Computed values

## SiBr adsorbed on Mo/Si-terminated tetragonal MoSi2(110)
optB88-vdW//rev-vdW-DF2 results
remark: the same calculation in rev-vdW-DF2 missed its lab check; some starts fell apart, so it may be short-lived
energy of formation from SiH4(g), HBr(g) and H2(g): -1.67 eV

## the gas-phase reaction CH3CH(CH3)OH → CH3CHOH + CH3
ωB97M-V//PBE0-D3(BJ) results
remark: not checked against measurements
ΔHr(T = 298 K): 361.1 kJ/mol

## initially clean NiAl(110) after adsorption of 8.7 N atoms per nm², reaction NH3(g) → N(surface) + 3/2 H2(g), in-plane supercell area: 0.92 nm2
rev-vdW-DF2//r2SCAN+rVV10 results
remark: r2SCAN+rVV10 missed its lab check; a rebuilt layer, which a real surface needn't reach; r2SCAN+rVV10's magnetism here may be an artefact; this coverage is unstable against its neighbours, or a lower structure was missed
coverage-averaged reaction energy, 0 → this coverage: 0.47 eV

## AlN(10-10), with one OH on each top Al and one H on each top N, after adsorbing 8.6 HF per nm², in-plane supercell area: 0.93 nm2
r2SCAN+rVV10 results
remark: a rebuilt layer, which a real surface needn't reach; the starting surface has a lower form
HOMO level of the slab's upper half relative to vacuum: -5.12 eV
lowest empty level of the top half of the slab, measured from vacuum: -0.67 eV

## adsorbate-free Mo(110), reaction Cl* + SiMe3* → SiMe3Cl (ligand's removal by a reducing agent's fragment; following SiMe3Cl → SiMe3* + Cl*; the grafted Si is bonded to three Mo of the surface), 1.12 nm² simulation cell
r2SCAN+rVV10 results
R(C-Mo) in the transition-state geometry, longer of the two bonds broken: 4.66 Å
lower bound on the size of the imaginary frequency along the reaction coordinate at the TS: 162 cm⁻¹

## t-phase ZrO2 (space group P42/nmc), pinned to the (011) surface mesh of the polar phase at -3% biaxial strain, own lowest-energy film orientation
PBEsol results
remark: not checked against measurements
⟨ε∞⟩: 5.53

## reaction Al(hfac)Cl2* → Al(hfac)Cl* + Cl* on Al-terminated θ-CuAl2(001), hfac: hexafluoroacetylacetonate
rev-vdW-DF2 results
remark: this method missed its lab check
activation energy from the adsorbed reactant: 0.37 eV
transition-state energy referenced to the vapor-phase reactant: -2.25 eV

## gas-phase reaction SiMe2(OMe)2 → SiHMe2(OMe) + HCHO
PBE0-D3(BJ) results
modulus of the imaginary harmonic frequency of the transition structure: 411 cm⁻¹
C-H distance of the breaking bond at the TS: 1.437 Å
Si-O distance of the breaking bond at the TS: 2.228 Å
TS Si-H bond distance (bond being made): 1.613 Å